Calculations on a neutral In vacancy defect (Vac_In) (12-fold site) in In7Pt2Ca (I4/mmm) (30-atom supercell, referenced to the pure elements) with MACE-MPA-0 (machine-learned potential) yield a formation energy of 1.0 eV. Calculations on a neutral Al vacancy in InGa3AlN5 (Imm2) (50-atom cell, from the pure elements) with DFT (r2SCAN) yield a formation energy of 9.3 eV. With MACE-MPA-0+D3(BJ) (machine-learned potential), we obtain for a neutral O interstitial in Cs3SO4F (P-43m) (36-atom cell, from the pure elements) a formation energy of 2.3 eV. Calculations on neutral Pd on the Rh site (Pd_Rh) in Pd3RhCa4 (P4/mmm) (32-atom supercell, referenced to the pure elements) with SevenNet-0 (machine-learned potential) yield a formation energy of -0.7 eV. Calculations on a neutral B interstitial in Mg3Pt3In2 (P63/mcm) (32-atom cell, from the pure elements) with r²SCAN-L (remark: doubtful: it includes the strain energy of another functional's geometry) yield a formation energy of 1.0 eV. Calculations on neutral Nb on the Zr site (Nb_Zr) (next to 6 N) in NbZr4CN4 (R-3m) (30-atom supercell, referenced to the pure elements) with AM05 (remark: doubtful: it includes the strain energy of another functional's geometry) yield a formation energy of 1.5 eV. Calculations on the neutral La self-interstitial (La_i) in Rh3La4 (I-43d) (Rh-rich limit, 28-atom supercell) with DFT (r2SCAN) yield a formation energy of 3.4 eV. Calculations on the neutral Zr self-interstitial (Zr_i) in WTiZr3Si3 (P-6c2) (32-atom supercell, referenced to the pure elements) with AM05 (remark: doubtful: it includes the strain energy of another functional's geometry) yield a formation energy of 3.3 eV.